Simulation summary

crystal & symmetry & system & method & remark & result \\
\hline
BeNa$_{2}$GeO$_{4}$ & I-4 & - & TASK & - & calculated smallest direct gap 6.386 eV \\
CoGe & F-43m & - & MS-PBEl & doubtful: it includes the strain energy of another functional's geometry & energy of formation 0.59 eV per atom \\
Ni$_{2}$Cu$_{7}$ & Immm & - & MACE-MPA-0 (machine-learned potential) & - & volume 11.7 Å³ per atom \\
Ni3Pt4Cu & P4/mmm & - & LDA & - & net moment 0.32 μB per atom \\
C$_{22}$H$_{12}$O$_{2}$ & P1 & - & r2SCAN+D3(BJ) & - & volume 9.5 Å³ per atom \\
TaAg & P4/mmm & - & PBEsol & - & energy of formation 0.33 eV per atom \\
MgNb$_{3}$Ir$_{2}$NiIn$_{2}$ & Amm2 & - & PBEsol & - & lowest optical phonon at the zone centre (negative if imaginary) 80.44 cm⁻¹ \\
Sc$_{2}$In$_{2}$N$_{3}$F$_{3}$ & C2 & - & PET-MAD-S 1.6+D3(BJ) (machine-learned potential) & - & shear modulus (Hill average) 51.65 GPa; Young's modulus (Hill average) 135.3 GPa; Poisson's ratio (Hill average) 0.310; longitudinal speed of sound in a polycrystal 6.028 km/s; transverse speed of sound in a polycrystal 3.163 km/s; elastic Debye temperature 442.7 K \\
HfMoNb & I4mm & - & r2SCAN & - & energy of formation -0.06 eV per atom \\
Ni6Ga2Zn & C2/m & - & PBEsol & - & energy of formation -0.23 eV per atom \\
Mo$_{3}$Au$_{2}$ & I4/mmm & - & PBEsol & - & elastic constant C33 303.1 GPa; elastic constant C44 99.12 GPa; Poisson's ratio (Hill average) 0.369 \\
AmOBr & - & sheet & HSE06 & - & largest spin moment on one atom 5.406 μB \\